DFT results

With vdW-DF-cx, we obtain for a (110)-oriented slab of FePd2Zn (around 8 angstroms thick, outermost zinc swapped out for gallium) (remark: doubtful) a density of states N(E) averaged over approximately E_F ± 0.2 eV of 0.660 states/eV per atom and a spin polarisation in the vicinity of the Fermi level of -60.95 %.
Calculations on the (010) surface of CuInGa3 (space group P21/m) (3.9 Å film) with DFT-PBEsol (remark: doubtful) yield a density of states N(E) averaged over approximately E_F ± 0.2 eV of 0.324 states/eV per atom.
With DFT (LDA), we obtain for TaNi2Al5 (space group I4/mmm) a density of states N(E) averaged over approximately E_F ± 0.2 eV of 0.286 states/eV per atom.
With DFT-PBEsol, we obtain for a (100)-oriented slab of La2SnSe5 (approximately 12 Å thick, indexed in the ordered unit cell, with Te on the outermost Se sites) a density of states N(E) averaged over approximately E_F ± 0.2 eV of 0.129 states/eV per atom.
With hybrid DFT (HSE06), we obtain for the (100) face of LaNiSiN (space group P4/nmm) (7.6 Å slab) a density of states N(E) averaged over approximately E_F ± 0.2 eV of 0.434 states/eV per atom.
Calculations on a (10-10) film of Ag2CrO2 (about 10 Å thick, with Na for the outermost Ag) with DFT-PBEsol yield a density of states N(E) averaged over approximately E_F ± 0.2 eV of 0.347 states/eV per atom, a spin polarisation in the vicinity of the Fermi level of 71.25 % and a maximum local spin moment of 2.386 μ_B.
With DFT (LDA), we obtain for the (100) face of YSc2Sb3 (space group I4/mmm) (6.3 Å slab) (remark: doubtful) a density of states N(E) averaged over approximately E_F ± 0.2 eV of 0.552 states/eV per atom.
With DFT-PBEsol, we obtain for Ta2WC3 (space group I4/mmm) a density of states N(E) averaged over approximately E_F ± 0.2 eV of 0.371 states/eV per atom, a Voigt–Reuss–Hill shear modulus of 219.8 GPa, an E_VRH of 547.3 GPa, a c11 of 644.0 GPa, a c12 of 289.0 GPa and a c13 of 136.2 GPa.
With r2SCAN+D3(BJ), we obtain for the (001) face of Hf5Bi4 (space group I4/m) (7.6 Å slab) a density of states N(E) averaged over approximately E_F ± 0.2 eV of 0.754 states/eV per atom.
With hybrid DFT (HSE06), we obtain for the (100) surface of ScNbSi (space group I4/mmm) (7.7 Å film) a density of states N(E) averaged over approximately E_F ± 0.2 eV of 0.812 states/eV per atom.
Calculations on a (001)-oriented slab of ZrNb2Mo2 (approximately 9 Å thick, indexed in the ordered unit cell, with Cr on the outermost Mo sites) with HSEsol yield a density of states N(E) averaged over approximately E_F ± 0.2 eV of 0.599 states/eV per atom, a spin polarisation in the vicinity of the Fermi level of -12.98 % and a maximum local spin moment of 3.650 μ_B.
With HISS, we obtain for the (11-20) face of Co5Pd3 (space group P3m1) (6.5 Å slab) (remark: doubtful: the run may have ended in a false, metastable or unconverged electronic or spin state) a density of states N(E) averaged over approximately E_F ± 0.2 eV of 0.197 states/eV per atom, a spin polarisation in the vicinity of the Fermi level of 15.08 % and a maximum local spin moment of 2.318 μ_B.
Calculations on the (010) surface of ZrMo3C2N2 (space group C2/m) (4.4 Å film) with r2SCAN+SOC yield a density of states N(E) averaged over approximately E_F ± 0.2 eV of 0.434 states/eV per atom.
With DFT-PBEsol, we obtain for the (11-20) face of Sc2AsSe (space group R-3m) (5.7 Å slab) a density of states N(E) averaged over approximately E_F ± 0.2 eV of 0.486 states/eV per atom.
Calculations on MoCo3Si5 (space group P3m1) with HISS yield a density of states N(E) averaged over approximately E_F ± 0.2 eV of 0.147 states/eV per atom.
Calculations on the (001) face of TaCo2B4 (space group Immm) (18.5 Å slab) with hybrid DFT (HSE06) yield a density of states N(E) averaged over approximately E_F ± 0.2 eV of 0.270 states/eV per atom.
With WC, we obtain for a (110)-oriented slab of Mn2Fe3Co2 (approximately 11 Å thick, indexed in the ordered unit cell, with Ni on the outermost Co sites) a density of states N(E) averaged over approximately E_F ± 0.2 eV of 1.297 states/eV per atom, a spin polarisation in the vicinity of the Fermi level of -0.71 % and a maximum local spin moment of 2.583 μ_B.
With v2-sregTM, we obtain for the (101) face of Sc3ZrPd2 (space group P4/mmm) (12.6 Å slab) (remark: doubtful) a density of states N(E) averaged over approximately E_F ± 0.2 eV of 1.055 states/eV per atom.
With DFT-PBEsol, we obtain for the (10-11) face of Mg2Pd3Sn3 (space group P63/mcm) (10.9 Å slab) a density of states N(E) averaged over approximately E_F ± 0.2 eV of 0.389 states/eV per atom.
With MVS, we obtain for TiVW (space group P4/nmm) a density of states N(E) averaged over approximately E_F ± 0.2 eV of 1.279 states/eV per atom.
With hybrid DFT (HSE06), we obtain for CaBi (space group P63/mmc) a density of states N(E) averaged over approximately E_F ± 0.2 eV of 0.294 states/eV per atom and an average Fermi velocity of 8.762 10⁵ m/s.
With DFT-PBEsol, we obtain for the (110) face of HfIr2Zn (space group Fm-3m) (4.4 Å slab) (remark: doubtful) a density of states N(E) averaged over approximately E_F ± 0.2 eV of 0.549 states/eV per atom.
Calculations on the (110) face of TiAuCuIn (space group F-43m) (9.0 Å slab) with hybrid DFT (HSE06) yield a density of states N(E) averaged over approximately E_F ± 0.2 eV of 0.414 states/eV per atom.
With DFT-PBEsol, we obtain for the (100) face of La2Pd2Ge (space group P4/mbm) (11.3 Å slab) (remark: doubtful) a density of states N(E) averaged over approximately E_F ± 0.2 eV of 0.545 states/eV per atom.